Computed values

r²SCAN predicts that SrAuGe (space group P63/mmc) has a Re εr at 633 nm wavelength of -6.3 and a dielectric loss factor ε″ at 633 nm wavelength of 14.

r²SCAN predicts that triclinic Sr3Ga4O9 (space group P-1) has an energy above the hull (EAH) of 0.0 meV/atom, an energy of cohesion of 5.19 eV per atom and a theoretical density of 4.70 g/cc.

r2SCAN+rVV10 gives orthorhombic FrGdCdTe3 (space group Cmcm) a ΔHf of -1.3 eV per atom.

r²SCAN predicts that GdPdHg (space group P-62m) has a shear elastic modulus of 26.6 GPa, a modulus of elasticity in tension of 73.0 GPa, a Poisson's ratio ν of 0.37, a theoretical density of 11.8 g/cc, a hydrostatic bulk modulus of 91.9 GPa and a universal anisotropy factor AU of 0.52.

r²SCAN predicts that monoclinic Nb6C5O (space group C2/m) has a closest Nb–C contact distance of 2.09 Å and a closest Nb–O contact distance of 2.38 Å.

r²SCAN predicts that rhombohedral LaAu8Bi3 (space group R3m) has a density of states at the Fermi level with spin-orbit coupling of 0.30 per eV per atom.

r²SCAN predicts that monoclinic CoInTaS3 (space group P21/m) has a DOS at EF of 0.20 per eV per atom.

r2SCAN+U predicts that rhombohedral NiFe(BO3)2 (space group R-3) has a Re εr at 633 nm wavelength of 2.2 and a dielectric loss factor ε″ at 633 nm wavelength of 1.7.

r2SCAN+U gives triclinic CuNi2Ti3(PO4)6 (space group P1) an energy above the hull (EAH) of 36 meV/atom and a theoretical density of 3.46 g/cc.

r²SCAN gives tetragonal Pd4PtIn5 (space group P4/mmm) an average net Bader charge per Pd atom of -0.61 e, an average net Bader charge per Pt atom of -0.96 e and an average net Bader charge per In atom of 0.68 e.

r²SCAN predicts that MgSnSi2O6 (space group C2/c) has an energy above the hull (EAH) of 93 meV/atom, an energy of cohesion of 5.76 eV per atom, a theoretical density of 3.71 g/cc and an energy of formation including the spin-orbit interaction of -2.626 eV per atom.

r²SCAN gives trigonal KPaV2O8 (space group P-3m1) a bulk modulus B of 30 GPa.